Relaxed structures from a DFT study of these cases:
- tetrakis(ethylmethylamido)hafnium adsorbed on a full inhibitor layer of ethanol (bound by EtOH + OH* → C2H5O* + H2O; 5.9 per nm²) on amorphous HfO2 with 6.7 OH per nm²
- the reaction [C2H5O]* + Hf(NEtMe)4 → NEtMe* + [C2H5O]Hf(NEtMe)3 (Hf(NEtMe)4 = tetrakis(ethylmethylamido)hafnium) at a full inhibitor layer of ethanol (bound by EtOH + OH* → C2H5O* + H2O; 5.9 per nm²) on amorphous HfO2 with 6.7 OH per nm²
- the reaction O-H* + Hf(NEtMe)4 → O-Hf(NEtMe)3* + HNEtMe (Hf(NEtMe)4 = tetrakis(ethylmethylamido)hafnium) at a full inhibitor layer of ethanol (bound by EtOH + OH* → C2H5O* + H2O; 5.9 per nm²) on amorphous HfO2 with 6.7 OH per nm²
- tetrakis(ethylmethylamido)hafnium adsorbed on a full inhibitor layer of ethanol (bound by EtOH + OH* → C2H5O* + H2O; 5.9 per nm²), less one molecule per cell, on amorphous HfO2 with 6.7 OH per nm²
- the reaction Hf(NEtMe)4 → HfC12H32N4(H)* (in which the surface's O-H bond parts, with what it took from the surface in brackets; Hf(NEtMe)4 = tetrakis(ethylmethylamido)hafnium) at a full inhibitor layer of ethanol (bound by EtOH + OH* → C2H5O* + H2O; 5.9 per nm²), less one molecule per cell, on amorphous HfO2 with 6.7 OH per nm²
- the reaction [C2H5O]* + Hf(NEtMe)4 → NEtMe* + [C2H5O]Hf(NEtMe)3 (Hf(NEtMe)4 = tetrakis(ethylmethylamido)hafnium) at a full inhibitor layer of ethanol (bound by EtOH + OH* → C2H5O* + H2O; 5.9 per nm²), less one molecule per cell, on amorphous HfO2 with 6.7 OH per nm²
- the reaction O-H* + Hf(NEtMe)4 → O-Hf(NEtMe)3* + HNEtMe (Hf(NEtMe)4 = tetrakis(ethylmethylamido)hafnium) at a full inhibitor layer of ethanol (bound by EtOH + OH* → C2H5O* + H2O; 5.9 per nm²), less one molecule per cell, on amorphous HfO2 with 6.7 OH per nm²

They can include metastable forms and reference structures, such as a clean host or a free molecule. Learned potentials proposed many of the starting structures, and made any amorphous part.

A slab (C14H42Hf28O63), relaxed in r2SCAN+rVV10 with the first 49 atoms held:
147
Lattice="11.0452 0 0 -0.3012 10.8186 0 0 0 30" pbc="T T F"
H 3.936 6.808 6
O 4.147 7.473 6.655
H 0.503 1.544 7.021
H 2.618 3.776 7.005
O 1.034 0.885 7.479
O 1.971 3.436 7.627
H 6.892 8.544 7.691
O 1.544 9.102 7.87
O 9.528 8.735 8.066
Hf 3.057 7.979 8.209
H 4.377 10.627 8.22
O 2.018 6.307 8.3
O 4.565 9.685 8.312
O 6.901 8.257 8.61
Hf -0.088 9.996 8.559
O 10.165 4.413 8.75
Hf 2.333 1.742 8.914
O 4.261 1.958 8.916
Hf 1.026 4.792 8.981
H 6.879 6.044 8.958
O 9.872 0.572 9.287
O 6.962 5.309 9.578
O 7.571 2.533 9.751
Hf 8.725 8.243 9.782
O 1.72 0.124 9.932
Hf 5.617 9.168 10.042
O 1.548 3.061 10.13
Hf 8.717 4.309 10.109
O 3.958 7.954 10.117
Hf 5.618 2.347 10.356
O 9.403 6.454 10.389
O 10.53 9.066 10.431
O 5.564 0.263 10.567
Hf 8.797 1.012 10.78
O 7.66 9.826 10.836
O 0.983 5.385 10.872
O 5.046 4.194 10.951
O 6.887 7.56 10.973
O 9.74 2.813 11.216
Hf 6.206 5.764 11.69
O 1.466 8.172 11.661
Hf 0.733 10.249 11.7
Hf -0.152 6.857 11.828
Hf 0.517 3.438 11.92
O 7.726 4.499 11.956
O 4.279 2.079 12.061
O 6.846 1.814 12.203
Hf 3.387 7.977 12.179
O 5.192 9.052 12.168
O 9.963 0.186 12.266
O 4.17 6.12 12.347
O 0.996 1.492 12.355
Hf 5.174 0.303 12.643
O 10.275 5.037 12.576
O 2.783 10.196 12.561
Hf 4.034 3.962 12.814
O 9.398 8.112 12.817
Hf 7.37 8.659 12.766
O 2.067 3.996 13.153
O 6.764 6.861 13.466
O 6.721 10.446 13.482
Hf 7.462 3.151 13.585
O 5.792 4.315 13.621
O 0.44 9.914 13.729
O 0.409 6.866 13.882
Hf 10.778 1.07 13.992
O -0.063 3.158 14.209
O 3.017 8.115 14.24
O 8.85 1.757 14.312
O 4.485 0.016 14.55
Hf 10.25 5.15 14.554
Hf 10.155 8.613 14.75
O 8.297 4.707 14.844
Hf 2.25 10.088 14.751
O 6.483 1.858 14.936
O 3.847 2.792 14.9
H 5.652 5.062 14.947
O 7.885 8.721 14.941
Hf 7.886 0.158 15.142
O 1.539 1.228 15.087
Hf 1.86 3.345 15.125
O 3.206 5.209 15.126
Hf 1.923 6.798 15.337
Hf 7.513 6.617 15.424
O 9.597 10.521 15.389
O 9.545 6.833 15.575
O 0.755 5.055 15.8
O 5.775 5.49 15.863
O 0.987 8.628 15.852
Hf 4.841 1.438 15.95
O 3.068 10.798 16.709
O 6.587 0.178 16.782
Hf 4.155 4.867 16.952
H 7.778 2.861 17.216
O 2.454 3.511 17.181
O 2.922 6.645 17.195
O 5.089 2.931 17.436
H 10.697 3.625 17.44
O 7.437 6.934 17.389
H 1.865 1.058 17.587
H 3.072 8.622 17.708
H 6.498 9.144 17.691
C 2.466 0.175 17.799
H 1.48 10.139 17.839
H 0.253 2.016 17.885
H 7.298 4.432 17.869
H 9.011 8.191 17.851
H 9.866 5.857 18.023
C 6.47 10.205 17.962
H 8.621 10.442 18.034
C 7.386 3.369 18.101
C 0.23 3.068 18.177
C 2.949 7.658 18.206
C 1.622 3.657 18.338
C 8.385 7.404 18.306
H 0.813 7.793 18.396
C 6.043 2.802 18.498
H 1.524 4.724 18.569
H 5.603 10.355 18.615
O 4.796 5.382 18.707
C 7.748 10.623 18.668
H 6.128 1.743 18.753
C 9.292 6.308 18.836
H 3.826 7.49 18.83
H 8.028 0.866 18.914
H 8.104 3.251 18.916
C 1.685 7.639 19.034
C 3.193 0.346 19.115
H 3.86 1.211 19.08
H 10.747 3.139 19.131
H 2.14 3.177 19.177
H 7.861 7.871 19.152
H 8.709 5.531 19.329
H 5.647 3.319 19.375
H 3.48 10.279 19.366
H 1.575 6.686 19.556
H 9.995 6.723 19.563
H 5.679 6.987 19.625
H 7.888 10.058 19.59
C 5.447 5.929 19.811
H 1.71 8.435 19.783
H 2.474 0.514 19.921
H 6.416 5.426 19.945
H 3.661 6.313 20.965
C 4.608 5.779 21.067
H 4.384 4.725 21.248
H 5.136 6.174 21.938

A slab (C26H74Hf29N4O63), relaxed in r2SCAN+rVV10 with the first 49 atoms held:
196
Lattice="11.0452 0 0 -0.3012 10.8186 0 0 0 35" pbc="T T F"
H 3.936 6.808 6
O 4.147 7.473 6.655
H 0.503 1.544 7.021
H 2.618 3.776 7.005
O 1.034 0.885 7.479
O 1.971 3.436 7.627
H 6.892 8.544 7.691
O 1.544 9.102 7.869
O 9.528 8.735 8.066
Hf 3.057 7.979 8.209
H 4.377 10.627 8.22
O 2.018 6.307 8.3
O 4.565 9.685 8.311
O 6.901 8.257 8.61
Hf -0.088 9.996 8.559
O 10.165 4.413 8.75
Hf 2.333 1.742 8.914
O 4.261 1.958 8.916
Hf 1.026 4.792 8.981
H 6.879 6.044 8.958
O 9.872 0.572 9.287
O 6.962 5.309 9.578
O 7.571 2.533 9.751
Hf 8.725 8.243 9.782
O 1.72 0.124 9.932
Hf 5.617 9.168 10.042
O 1.548 3.061 10.13
Hf 8.717 4.309 10.109
O 3.958 7.954 10.117
Hf 5.618 2.347 10.356
O 9.403 6.454 10.389
O 10.53 9.066 10.431
O 5.564 0.263 10.567
Hf 8.797 1.012 10.78
O 7.66 9.826 10.836
O 0.983 5.385 10.872
O 5.046 4.194 10.951
O 6.887 7.56 10.973
O 9.74 2.813 11.216
Hf 6.206 5.764 11.69
O 1.466 8.172 11.661
Hf 0.733 10.249 11.7
Hf -0.152 6.857 11.828
Hf 0.517 3.438 11.92
O 7.726 4.499 11.956
O 4.279 2.079 12.061
O 6.846 1.814 12.203
Hf 3.387 7.977 12.179
O 5.192 9.052 12.168
O 9.963 0.189 12.266
O 0.997 1.495 12.357
O 4.173 6.12 12.352
Hf 5.181 0.305 12.645
O 10.272 5.038 12.574
O 2.779 10.194 12.562
Hf 4.041 3.956 12.821
O 9.397 8.111 12.815
Hf 7.369 8.655 12.766
O 2.069 4.023 13.153
O 6.759 6.858 13.47
O 6.73 10.446 13.47
Hf 7.451 3.157 13.586
O 5.787 4.32 13.649
O 0.435 9.913 13.726
O 0.413 6.864 13.882
Hf 10.773 1.071 13.992
O -0.06 3.16 14.198
O 3.019 8.105 14.238
O 8.847 1.766 14.325
O 4.184 10.811 14.547
Hf 10.248 5.154 14.551
Hf 10.156 8.611 14.747
Hf 2.244 10.082 14.749
O 8.29 4.714 14.845
O 6.464 1.842 14.909
O 3.825 2.758 14.853
O 7.879 8.717 14.936
Hf 7.884 0.151 15.136
O 1.531 1.22 15.091
Hf 1.86 3.344 15.112
H 5.583 5.096 15.067
O 3.206 5.185 15.191
Hf 1.935 6.788 15.338
Hf 7.507 6.614 15.427
O 9.594 10.517 15.386
O 9.54 6.834 15.567
O 0.752 5.056 15.797
O 0.988 8.625 15.843
Hf 4.827 1.434 15.927
O 5.735 5.522 15.968
O 3.071 10.798 16.71
O 6.57 0.164 16.753
H 7.802 2.692 16.894
Hf 4.103 4.858 17.073
O 2.425 3.486 17.198
H 10.575 3.505 17.201
O 2.928 6.682 17.21
O 5.112 2.941 17.411
O 7.495 6.949 17.384
H 0.211 1.899 17.524
H 7.486 4.308 17.533
H 1.924 1.105 17.623
H 6.4 9.122 17.663
C 2.483 0.191 17.807
C 7.521 3.248 17.789
H 3.044 8.649 17.755
H 1.459 10.186 17.834
C 0.106 2.914 17.913
H 9.091 8.133 17.939
C 6.402 10.184 17.933
H 9.877 5.777 18.061
H 8.559 10.329 18.066
C 1.441 3.562 18.244
C 2.843 7.685 18.229
H 0.695 7.916 18.205
C 8.425 7.353 18.347
C 6.195 2.8 18.351
H 8.297 3.109 18.543
H 1.27 4.616 18.487
H 5.527 10.367 18.563
H 6.229 1.755 18.667
C 7.675 10.541 18.676
H 10.566 2.855 18.834
H 5.741 6.955 18.794
H 7.997 0.78 18.943
C 9.271 6.204 18.865
C 1.497 7.685 18.909
H 3.622 7.495 18.963
C 3.221 0.3 19.125
H 3.926 1.137 19.109
H 1.863 3.071 19.126
N 4.558 5.241 19.082
H 5.957 3.401 19.224
H 7.891 7.807 19.196
H 8.634 5.422 19.281
H 1.297 6.716 19.367
H 3.473 10.205 19.35
C 5.437 6.275 19.591
H 7.756 9.954 19.59
H 9.937 6.559 19.656
H 1.492 8.436 19.703
H 3.736 3.438 19.761
H 2.511 0.476 19.938
H 6.362 5.843 20.007
C 4.105 4.386 20.17
H 10.432 8.907 20.294
H 4.984 6.861 20.404
H 5.488 9 20.385
H 2.092 5.132 20.538
H 7.524 4.02 20.645
H 4.963 4.118 20.81
C 3.03 4.991 21.074
H 9.264 9.912 21.156
H 8.689 2.862 21.308
C 10.146 9.282 21.286
H 5.666 10.529 21.251
C 5.566 9.443 21.385
H 3.34 5.962 21.466
C 7.928 3.603 21.568
H 3.427 9.471 21.649
H -0.091 9.935 21.642
H 0.44 6.998 21.668
H 2.837 4.337 21.93
H 9.401 5.12 21.904
O 6.719 8.956 22.014
H 7.121 3.08 22.085
N 9.853 8.206 22.215
C 4.317 9.129 22.182
H 4.226 8.051 22.34
C 8.537 4.705 22.431
C -0.037 7.398 22.577
H 5.735 4.826 22.776
N 7.636 5.796 22.756
Hf 7.988 7.81 22.903
H 1.429 8.98 22.896
H 10.658 6.521 23.137
H 4.34 9.618 23.158
H 8.921 4.241 23.358
C 6.428 5.367 23.435
C 1.01 8.12 23.42
H 1.837 7.446 23.656
H 5.877 6.235 23.823
H 6.646 4.72 24.3
H 0.573 8.474 24.355
N 7.873 8.185 24.906
H 5.942 8.987 24.897
H 9.668 7.18 25.205
C 6.755 8.787 25.598
H 10.056 9.619 25.74
C 8.944 7.764 25.789
H 7.007 9.745 26.076
H 6.362 8.123 26.385
C 9.682 8.908 26.48
H 8.551 7.073 26.554
H 10.528 8.529 27.059
H 9.029 9.448 27.167

A slab (C15H45Hf28NO62), relaxed in r2SCAN+rVV10 with the first 49 atoms held:
151
Lattice="11.0452 0 0 -0.3012 10.8186 0 0 0 35" pbc="T T F"
H 3.936 6.808 6
O 4.147 7.473 6.655
H 0.503 1.544 7.021
H 2.618 3.776 7.005
O 1.034 0.885 7.479
O 1.971 3.436 7.627
H 6.892 8.544 7.691
O 1.544 9.102 7.869
O 9.528 8.735 8.066
Hf 3.057 7.979 8.209
H 4.377 10.627 8.22
O 2.018 6.307 8.3
O 4.565 9.685 8.311
O 6.901 8.257 8.61
Hf -0.088 9.996 8.559
O 10.165 4.413 8.75
Hf 2.333 1.742 8.914
O 4.261 1.958 8.916
Hf 1.026 4.792 8.981
H 6.879 6.044 8.958
O 9.872 0.572 9.287
O 6.962 5.309 9.578
O 7.571 2.533 9.751
Hf 8.725 8.243 9.782
O 1.72 0.124 9.932
Hf 5.617 9.168 10.042
O 1.548 3.061 10.13
Hf 8.717 4.309 10.109
O 3.958 7.954 10.117
Hf 5.618 2.347 10.356
O 9.403 6.454 10.389
O 10.53 9.066 10.431
O 5.564 0.263 10.567
Hf 8.797 1.012 10.78
O 7.66 9.826 10.836
O 0.983 5.385 10.872
O 5.046 4.194 10.951
O 6.887 7.56 10.973
O 9.74 2.813 11.216
Hf 6.206 5.764 11.69
O 1.466 8.172 11.661
Hf 0.733 10.249 11.7
Hf -0.152 6.857 11.828
Hf 0.517 3.438 11.92
O 7.726 4.499 11.956
O 4.279 2.079 12.061
O 6.846 1.814 12.203
Hf 3.387 7.977 12.179
O 5.192 9.052 12.168
O 9.964 0.188 12.264
O 0.999 1.494 12.356
O 4.172 6.12 12.352
Hf 5.176 0.304 12.646
O 10.272 5.037 12.573
O 2.783 10.193 12.563
Hf 4.041 3.957 12.817
O 9.397 8.11 12.812
Hf 7.368 8.659 12.764
O 2.07 4.022 13.156
O 6.754 6.862 13.467
O 6.725 10.448 13.473
Hf 7.448 3.156 13.587
O 5.786 4.321 13.644
O 0.437 9.915 13.725
O 0.409 6.862 13.883
Hf 10.774 1.071 13.991
O -0.061 3.158 14.194
O 3.018 8.105 14.24
O 8.845 1.764 14.323
O 4.485 0.004 14.552
Hf 10.246 5.151 14.55
Hf 10.154 8.61 14.743
O 8.287 4.714 14.841
Hf 2.248 10.08 14.752
O 6.464 1.845 14.919
O 3.83 2.763 14.864
O 7.882 8.719 14.929
Hf 7.883 0.153 15.139
O 1.531 1.222 15.094
Hf 1.862 3.34 15.112
H 5.568 5.106 15.063
O 3.212 5.199 15.196
Hf 1.928 6.786 15.339
Hf 7.503 6.614 15.418
O 9.594 10.517 15.384
O 9.538 6.833 15.57
O 0.75 5.046 15.794
O 0.985 8.628 15.837
Hf 4.828 1.439 15.94
O 5.728 5.53 15.961
O 3.077 10.784 16.712
O 6.583 0.169 16.771
H 7.826 2.681 16.891
Hf 4.1 4.868 17.077
O 2.445 3.476 17.193
H 10.604 3.518 17.246
O 2.844 6.647 17.243
O 5.122 2.956 17.429
O 7.467 6.966 17.367
H 0.237 1.896 17.483
H 7.49 4.316 17.468
H 1.941 1.088 17.645
H 6.478 9.145 17.7
C 2.501 0.172 17.819
C 7.54 3.269 17.764
H 1.475 10.17 17.848
C 0.139 2.891 17.922
H 9.117 8.063 17.939
H 2.875 8.575 17.915
H 0.492 7.763 18.037
C 6.489 10.21 17.957
H 8.652 10.357 17.953
H 9.725 5.665 18.178
C 1.482 3.52 18.259
C 8.384 7.349 18.348
C 2.629 7.586 18.305
C 6.223 2.831 18.353
H 8.321 3.171 18.521
H 1.321 4.566 18.538
H 5.655 10.396 18.64
C 7.807 10.594 18.607
H 6.264 1.79 18.683
H 5.637 7.106 18.707
H 8.137 0.844 18.82
H 10.612 2.787 18.847
C 1.212 7.543 18.825
C 9.121 6.163 18.941
C 3.253 0.276 19.129
H 3.964 1.108 19.103
H 1.919 3.001 19.118
N 4.587 5.323 19.06
H 3.319 7.347 19.108
H 6.004 3.446 19.221
H 0.986 6.564 19.246
H 7.849 7.87 19.155
H 8.412 5.442 19.35
H 3.5 10.177 19.354
C 5.379 6.442 19.532
H 7.953 10.052 19.542
H 1.089 8.284 19.62
H 9.782 6.493 19.746
H 3.842 3.507 19.781
H 2.554 0.463 19.949
H 6.329 6.089 19.965
C 4.174 4.477 20.171
H 4.881 7.035 20.314
H 2.154 5.217 20.498
H 5.044 4.258 20.816
C 3.074 5.056 21.06
H 3.373 6.011 21.495
H 2.855 4.374 21.885

A molecule (C11H29HfN3O), relaxed in r2SCAN+rVV10:
45
C11H29HfN3O
C -1.353 2.924 -2.507
C -0.015 2.244 -2.726
O 0.221 1.248 -1.776
H -1.394 3.369 -1.511
H -2.167 2.201 -2.593
H -1.514 3.712 -3.245
H 0.02 1.798 -3.729
H 0.793 2.987 -2.679
Hf 0.15 0.184 -0.16
C -0.961 -2.408 -2.973
C 0.036 -2.283 -1.824
N -0.51 -1.68 -0.618
C -1.429 -2.534 0.1
H -1.81 -3.036 -2.699
H -0.487 -2.854 -3.85
H -1.34 -1.422 -3.249
H 0.451 -3.277 -1.587
H 0.887 -1.677 -2.165
H -2.325 -2.788 -0.482
H -1.762 -2.039 1.014
H -0.949 -3.482 0.389
C 1.99 -2.192 1.59
C 2.751 -0.893 1.406
N 2.006 0.106 0.671
C 2.773 1.332 0.532
H 1.762 -2.655 0.628
H 1.041 -2.022 2.107
H 2.576 -2.895 2.183
H 3.021 -0.486 2.396
H 3.709 -1.098 0.899
H 2.198 2.099 0.001
H 3.703 1.173 -0.034
H 3.052 1.748 1.512
C 0.176 1.305 3.247
C -1.183 1.369 2.579
N -1.168 0.899 1.212
C -2.489 0.982 0.608
H 0.902 1.926 2.719
H 0.561 0.283 3.257
H 0.109 1.658 4.277
H -1.558 2.406 2.613
H -1.906 0.774 3.164
H -2.869 2.014 0.578
H -3.224 0.37 1.151
H -2.474 0.612 -0.426

A slab (C24H70Hf29N4O63), relaxed in r2SCAN+rVV10 with the first 49 atoms held:
190
Lattice="11.0452 0 0 -0.3012 10.8186 0 0 0 32.5" pbc="T T F"
H 3.936 6.808 6
O 4.147 7.473 6.655
H 0.503 1.544 7.021
H 2.618 3.776 7.005
O 1.034 0.885 7.479
O 1.971 3.436 7.627
H 6.892 8.544 7.691
O 1.544 9.102 7.87
O 9.528 8.735 8.066
Hf 3.057 7.979 8.209
H 4.377 10.627 8.22
O 2.018 6.307 8.3
O 4.565 9.685 8.312
O 6.901 8.257 8.61
Hf -0.088 9.996 8.559
O 10.165 4.413 8.75
Hf 2.333 1.742 8.914
O 4.261 1.958 8.916
Hf 1.026 4.792 8.981
H 6.879 6.044 8.958
O 9.872 0.572 9.287
O 6.962 5.309 9.578
O 7.571 2.533 9.751
Hf 8.725 8.243 9.782
O 1.72 0.124 9.932
Hf 5.617 9.168 10.042
O 1.548 3.061 10.13
Hf 8.717 4.309 10.109
O 3.958 7.954 10.117
Hf 5.618 2.347 10.356
O 9.403 6.454 10.389
O 10.53 9.066 10.431
O 5.564 0.263 10.567
Hf 8.797 1.012 10.78
O 7.66 9.826 10.836
O 0.983 5.385 10.872
O 5.046 4.194 10.951
O 6.887 7.56 10.973
O 9.74 2.813 11.216
Hf 6.206 5.764 11.69
O 1.466 8.172 11.661
Hf 0.733 10.249 11.7
Hf -0.152 6.857 11.828
Hf 0.517 3.438 11.92
O 7.726 4.499 11.956
O 4.279 2.079 12.061
O 6.846 1.814 12.203
Hf 3.387 7.977 12.179
O 5.192 9.052 12.168
O 9.969 0.18 12.261
O 0.998 1.492 12.356
O 4.174 6.12 12.35
Hf 5.162 0.298 12.633
O 10.281 5.039 12.586
O 2.785 10.191 12.553
Hf 4.038 3.962 12.816
O 9.406 8.106 12.806
Hf 7.38 8.68 12.753
O 2.071 3.995 13.155
O 6.752 6.881 13.463
O 6.714 10.46 13.478
Hf 7.475 3.149 13.589
O 5.799 4.307 13.62
O 0.445 9.914 13.733
O 0.401 6.87 13.9
Hf 10.784 1.071 13.995
O -0.062 3.161 14.209
O 3.018 8.116 14.243
O 8.856 1.747 14.291
O 4.476 0.047 14.535
Hf 10.244 5.15 14.567
Hf 10.158 8.609 14.75
O 8.294 4.706 14.832
Hf 2.252 10.089 14.753
O 3.861 2.795 14.902
O 7.91 8.745 14.879
O 6.532 1.876 15.013
H 5.691 5.004 14.952
Hf 7.887 0.15 15.139
O 1.54 1.237 15.097
Hf 1.87 3.347 15.127
O 3.222 5.211 15.13
Hf 1.932 6.792 15.346
Hf 7.479 6.651 15.388
O 9.606 10.523 15.393
O 9.511 6.838 15.599
O 0.759 5.043 15.805
O 5.807 5.453 15.862
O 0.993 8.623 15.861
Hf 4.849 1.443 15.958
O 6.507 0.029 16.725
O 3.072 10.792 16.683
Hf 4.185 4.86 16.963
H 7.822 3.126 17.072
H 6.007 9.99 17.121
O 2.491 3.52 17.196
O 2.924 6.612 17.208
O 7.152 7.332 17.233
O 5.145 2.925 17.444
H 8.48 8.907 17.437
H 2.966 8.586 17.722
C 2.564 0.138 17.845
H 1.994 1.069 17.758
H 7.284 4.59 17.9
H 1.537 10.137 17.884
H 9.917 0.399 18.031
C 7.451 3.518 18.022
C 7.954 8.147 18.042
H 0.753 2.863 18.093
H 0.996 4.611 18.116
H 9.642 6.816 18.139
C 1.508 3.651 18.234
C 2.947 7.617 18.223
C 6.18 2.812 18.44
H 6.386 1.747 18.6
H 0.824 7.65 18.551
O 4.868 5.405 18.695
H 7.314 8.708 18.743
H 8.215 3.372 18.788
C 8.978 7.344 18.826
H 3.873 7.512 18.787
C 3.44 0.152 19.079
C 9.656 0.49 19.09
H 4.126 1.005 19.055
C 1.741 7.51 19.127
H 3.736 10.059 19.137
H 9.249 1.492 19.251
H 8.565 10.583 19.304
H 5.794 3.226 19.377
H 8.482 6.608 19.462
H 5.808 7.05 19.469
H 9.58 8 19.463
C 2.137 3.539 19.605
H 1.705 6.533 19.615
H 0.616 0.977 19.68
H 2.62 2.572 19.743
H 2.889 4.317 19.743
C 5.572 6.011 19.735
H -0.039 10.074 19.706
H 6.54 5.502 19.855
H 1.78 8.28 19.903
H 2.841 0.229 19.988
C 10.883 0.244 19.952
H 5.709 9.38 20.296
H 1.374 3.66 20.378
H 9.025 4.375 20.549
H 5.838 0.265 20.684
H 10.225 3.081 20.735
C 4.806 5.959 21.044
H 3.863 6.506 20.971
H 7.562 8.147 21.093
C 5.754 10.107 21.127
C 9.437 3.634 21.251
H 4.582 4.926 21.319
N 10.617 0.335 21.376
H 6.933 4.207 21.609
N 8.413 2.732 21.743
H 3.685 9.731 21.673
N 7.091 10.133 21.678
H 5.401 6.404 21.846
H 1.559 0.842 21.911
H 0.908 9.924 21.917
H 5.733 2.057 21.958
C 7.606 8.805 21.973
C 0.779 0.097 22.139
H 9.911 4.206 22.067
C 4.669 9.761 22.146
Hf 8.771 0.746 22.157
C 7.321 3.48 22.338
H 8.661 8.858 22.276
H 4.846 8.785 22.599
C 6.187 2.583 22.802
H 7.069 8.304 22.792
H 4.645 10.506 22.944
H 0.577 0.137 23.21
H 7.687 4.079 23.192
H 5.405 3.166 23.292
H 6.537 1.839 23.528
H 10.082 2.438 24.089
N 9.041 0.614 24.163
H 7.474 9.839 24.577
H 9.801 8.942 24.732
C 9.791 1.671 24.816
C 8.256 10.417 25.08
H 10.715 1.31 25.287
H 9.195 2.167 25.596
C 9.341 9.463 25.574
H 8.076 0.081 25.946
H 10.127 9.994 26.113
H 8.921 8.716 26.252

A slab (C24H70Hf29N4O63), relaxed in r2SCAN+rVV10 with the first 49 atoms held:
190
Lattice="11.0452 0 0 -0.3012 10.8186 0 0 0 32.5" pbc="T T F"
H 3.936 6.808 6
O 4.147 7.473 6.655
H 0.503 1.544 7.021
H 2.618 3.776 7.005
O 1.034 0.885 7.479
O 1.971 3.436 7.627
H 6.892 8.544 7.691
O 1.544 9.102 7.869
O 9.528 8.735 8.066
Hf 3.057 7.979 8.209
H 4.377 10.627 8.22
O 2.018 6.307 8.3
O 4.565 9.685 8.312
O 6.901 8.257 8.61
Hf -0.088 9.996 8.559
O 10.165 4.413 8.75
Hf 2.333 1.742 8.914
O 4.261 1.958 8.916
Hf 1.026 4.792 8.981
H 6.879 6.044 8.958
O 9.872 0.572 9.287
O 6.962 5.309 9.578
O 7.571 2.533 9.751
Hf 8.725 8.243 9.782
O 1.72 0.124 9.932
Hf 5.617 9.168 10.042
O 1.548 3.061 10.13
Hf 8.717 4.309 10.109
O 3.958 7.954 10.117
Hf 5.618 2.347 10.356
O 9.403 6.454 10.389
O 10.53 9.066 10.431
O 5.564 0.263 10.567
Hf 8.797 1.012 10.78
O 7.66 9.826 10.836
O 0.983 5.385 10.872
O 5.046 4.194 10.951
O 6.887 7.56 10.973
O 9.74 2.813 11.216
Hf 6.206 5.764 11.69
O 1.466 8.172 11.661
Hf 0.733 10.249 11.7
Hf -0.152 6.857 11.828
Hf 0.517 3.438 11.92
O 7.726 4.499 11.956
O 4.279 2.079 12.061
O 6.846 1.814 12.203
Hf 3.387 7.977 12.179
O 5.192 9.052 12.168
O 9.969 0.18 12.261
O 4.174 6.12 12.349
O 0.998 1.492 12.356
Hf 5.158 0.297 12.634
O 10.281 5.039 12.587
O 2.786 10.192 12.551
Hf 4.038 3.961 12.82
O 9.407 8.105 12.804
Hf 7.38 8.684 12.751
O 2.07 3.999 13.154
O 6.752 6.882 13.462
O 6.712 10.462 13.478
Hf 7.476 3.149 13.588
O 5.801 4.309 13.621
O 0.445 9.914 13.732
O 0.401 6.869 13.899
Hf 10.784 1.071 13.997
O -0.06 3.161 14.211
O 3.02 8.116 14.24
O 8.856 1.747 14.291
O 4.476 0.043 14.538
Hf 10.245 5.15 14.569
Hf 10.158 8.61 14.749
O 8.296 4.706 14.832
Hf 2.249 10.087 14.756
O 3.861 2.788 14.885
O 7.914 8.747 14.872
O 6.531 1.878 15.014
H 5.7 4.994 14.957
Hf 7.888 0.151 15.14
O 1.54 1.237 15.099
Hf 1.874 3.348 15.126
O 3.228 5.206 15.129
Hf 1.936 6.789 15.339
Hf 7.478 6.654 15.382
O 9.606 10.523 15.391
O 9.509 6.839 15.6
O 0.762 5.043 15.806
O 5.816 5.447 15.866
O 0.996 8.619 15.859
Hf 4.846 1.444 15.954
O 6.501 0.027 16.724
O 3.061 10.786 16.684
Hf 4.193 4.87 16.969
H 7.83 3.096 17.113
H 5.992 9.979 17.095
O 2.505 3.524 17.191
O 2.941 6.621 17.19
O 7.124 7.365 17.213
O 5.15 2.932 17.438
H 8.478 8.919 17.413
H 2.857 8.582 17.733
H 2.009 1.071 17.785
C 2.566 0.131 17.856
H 7.318 4.569 17.943
H 1.526 10.141 17.902
C 7.93 8.177 18.021
H 0.785 2.854 18.113
C 7.456 3.493 18.06
H 1.011 4.603 18.129
C 1.534 3.648 18.242
H 9.603 6.828 18.162
C 2.948 7.611 18.218
H 10.026 1.258 18.294
C 6.161 2.818 18.457
H 6.338 1.752 18.643
O 4.856 5.414 18.713
H 0.853 7.474 18.672
H 3.915 7.572 18.721
H 7.292 8.76 18.706
H 8.403 0.805 18.838
H 8.211 3.32 18.832
C 8.922 7.36 18.83
H 9.405 10.437 18.862
C 9.468 0.675 19.045
H 4.195 0.945 18.989
C 3.469 0.132 19.069
H 3.722 10.013 19.149
C 1.813 7.387 19.186
H 5.763 3.253 19.378
H 8.395 6.626 19.44
H 5.969 6.98 19.402
H 9.51 8.001 19.495
C 2.177 3.544 19.606
H 1.881 6.396 19.638
H 2.697 2.593 19.729
C 5.59 6.01 19.743
H 2.903 4.345 19.754
H 2.909 0.278 19.993
H 0.792 1.215 19.967
H 6.472 5.388 19.956
H 1.841 8.129 19.988
H 5.948 10.485 19.994
H 0.005 9.587 20.087
N 9.786 1.097 20.393
H 1.409 3.623 20.379
H 9.515 4.188 20.467
C 0.128 0.83 20.753
H 4.831 1.676 20.88
H 3.938 6.853 20.873
H 7.397 10.089 20.918
C 4.784 6.179 21.019
C 0.124 10.171 21
C 6.373 10.482 21.009
H -0.149 6.063 21.162
H 8.495 5.379 21.27
C 9.295 4.639 21.44
H 4.4 5.221 21.371
H 1.148 10.026 21.352
N 6.675 0.986 21.614
H 5.8 9.757 21.608
H 0.376 1.4 21.66
C 5.338 1.49 21.837
H 5.422 6.597 21.804
H 10.49 9.778 21.76
C 10.538 5.376 21.934
Hf 8.583 1.6 21.965
H 5.934 3.538 22.174
H 0.294 4.67 22.166
H 4.737 0.72 22.35
N 8.806 3.594 22.325
C 5.335 2.763 22.659
H 4.318 3.14 22.78
H 10.336 5.966 22.83
H 7.622 4.876 23.533
N 9.255 0.646 23.646
C 8.397 4.1 23.624
H 7.501 9.95 23.639
H 0.943 0.101 23.668
H 5.75 2.585 23.653
H 10.61 2.177 24.029
H 7.981 3.293 24.235
H 9.233 4.529 24.192
C 8.364 10.275 24.226
H 9.064 9.429 24.271
C 10.309 1.219 24.471
C 0.504 0.343 24.637
H -0.033 10.225 25.144
H 1.256 0.861 25.236
H 8.012 10.459 25.254
H 9.909 1.455 25.472
